{"compound": "iron–hafnium neutral-atom pair in isolation", "system": "for the lowest-energy unrestricted determinant found", "method": "scalar-relativistic r2SCAN", "net number of unpaired spins (0.9 Å apart)": 0.00, "net number of unpaired spins (1 Å apart)": 0.00, "net number of unpaired spins (1.4 Å apart)": 0.00, "net number of unpaired spins (1.5 Å apart)": 0.00, "net number of unpaired spins (1.6 Å apart)": 0.00, "net number of unpaired spins (1.8 Å apart)": 0.00}
{"compound": "gas-phase ion-pair formation e⁻ + SnMe3(OSiH3) → SnMe3⁺ + SiH3O⁻ + e⁻", "method": "r2SCAN-D4//ωB97X-D3(BJ)", "remark": "not checked against measurements", "thermochemical threshold energy at 0 K [eV]": 7.48}
{"compound": "alpha-quartz SiO2", "space_group": "P3221", "system": "Ga on Si's site next to N on O's site, charge -1, spin 1/2, about C1 symmetry", "method": "r2SCAN on HSE06 geometries", "net spin on all the Ga atoms [electrons]": 0.00, "net spin on all the N atoms [electrons]": 0.90, "net spin on all the O atoms [electrons]": 0.09, "net spin on all the Si atoms [electrons]": 0.01}
{"compound": "AlF2* dissociation to AlF* + F* at the (110) surface of tungsten", "method": "harmonic transition-state theory on RPBE//rev-vdW-DF2", "log10 of the forward rate constant in s⁻¹ (200 °C)": 8.0, "log10 of the forward rate constant in s⁻¹ (300 °C)": 8.8, "log10 of the forward rate constant in s⁻¹ (400 °C)": 9.4, "log10 of the backward rate constant in s⁻¹ (300 °C, per site at unit coverages)": 11.0}
{"compound": "diamond cubic Si", "space_group": "Fd-3m", "system": "As on Si's site next to In on Si's site, charge 0, atom: In with 3 Si at 2.51 Å and 1 As at 2.62 Å, part of the defect", "method": "HSE06 ΔSCF on r2SCAN geometries", "remark": "such values missed their lab check, which had only other elements; one k-point can split like atoms by about 0.3 eV", "core-level In 3d binding-energy shift (relative to In on Si's site at charge -1) [eV]": 0.67}
{"compound": "*CH2OH → *HCHO + *H on t-MoSi2(112) (tetragonal phase, Si-terminated)", "method": "harmonic transition-state theory on rev-vdW-DF2", "remark": "this method missed its lab check on barriers", "log10 of the forward rate constant in s⁻¹ (200 °C)": 3.3, "log10 of the forward rate constant in s⁻¹ (300 °C)": 4.7, "log10 of the forward rate constant in s⁻¹ (400 °C)": 5.8, "log10 of the backward rate constant in s⁻¹ (300 °C, per site at unit coverages)": -0.4}
{"compound": "gaseous ZnEtPh", "system": "name: ethyl(phenyl)zinc", "method": "PBE0-D3(BJ)//ωB97X-D3(BJ)", "remark": "not checked against measurements", "vertical ionization energy [eV]": 8.58, "adiabatic ionization energy [eV]": 8.17}
{"compound": "clean p(2×2)-reconstructed Ge(100) surface with asymmetric dimers compared with amorphous SiO2 bearing 4.1 OH groups per nm²", "system": "initial uptake of GeH4 with no inhibitor, gas-phase precursor at a pressure of 10 Pa", "method": "transition-state theory on rev-vdW-DF2//r2SCAN+rVV10 (no better than guessing on published processes)", "remark": "this method missed its lab check on sticking probabilities; first steps on ideal surfaces, not a film's selectivity; one patch of a glass that a learned potential made; the limits are for a further step that takes 1 s or no time; the reference surface relaxed to a lower form; the slab has a lower form; this approach missed its lab check on selectivity; uptake on bare Ge may be too low", "lower limit of log10 of the uptake rate on bare Ge over that on SiO2 (400 °C)": 6.1, "lower limit of log10 of the uptake rate on bare Ge over that on SiO2 (500 °C)": 3.8, "lower limit of log10 of the uptake rate on bare Ge over that on SiO2 (600 °C)": 2.0, "upper limit of log10 of the uptake rate on bare Ge over that on SiO2 (400 °C)": 8.2, "upper limit of log10 of the uptake rate on bare Ge over that on SiO2 (500 °C)": 7.2, "upper limit of log10 of the uptake rate on bare Ge over that on SiO2 (600 °C)": 6.5}